At the DFT-r2SCAN level, a (100)-oriented surface of CoNiInSb (#4) (9.7 Å film) shows an E$_{vac}$ − E$_F$ of 4.5 eV.
According to HISS, a (100)-oriented slab of BaMgGa$_3$ (about 14 Å thick) has an electronic density of states near the Fermi level (within about 0.2 eV) of 0.368 states/eV per atom.
According to HSEsol, a (100)-oriented surface of Cu$_2$SiS$_3$ (#36) (10.8 Å film) (remark: doubtful: it includes the strain energy of another functional's geometry) has a surface energy σ of 0.2 J m⁻².
At the DFT-HSE06 level, V$_\text{Zn}^{0}$ in Pd$_2$AgZn (#225) (32-atom cell) shows an electronic density of states near the Fermi level (within about 0.4 eV) of 0.161 states/eV per atom.
According to DFT-PBEsol, the (010) surface of BaSr2FeO5 (Immm) (8.8 Å film) (remark: doubtful) has an E$_{vac}$ − E$_F$ of 3.5 eV.
At the DFT-HSE06 level, a neutral Ge-on-Si antisite (next to 3 Ge, 3 Mo, 2 Si and 2 W) in WMoGe2Si2 (Amm2) (36-atom cell) shows an electronic density of states near the Fermi level (within about 0.4 eV) of 0.091 states/eV per atom.
At the DFT-r2SCAN level, a (010)-oriented surface of HfNb$_2$IrO$_8$ (#65) (10.2 Å film) shows a surface energy σ of 0.8 J m⁻².
At the DFT-r2SCAN level, SrAg$_2$Te$_2$ (#15) shows a ΔE$_f$ of -0.8 eV/atom.
According to DFT-PBEsol, Ir$_\text{V}$ (site 1 of 2) in InVO$_4$-I (1 in 4) has a total magnetization of the cell of 2 Bohr magnetons.
According to r²SCAN+rVV10, V substituting for Zr in MgZrF6 (Fm-3m) (1 in 4) has a substitution energy of 5.1 eV.
According to DFT-PBEsol, a (110)-oriented surface of Pd$_2$In (#12) (14.7 Å film) has an E$_{vac}$ − E$_F$ of 4.5 eV.
At the DFT-r2SCAN level, a (11$\bar{2}$0)-oriented surface of KRhF$_6$ (#166) (7.5 Å film) shows a total magnetic moment per atom of 0.2 μB per atom.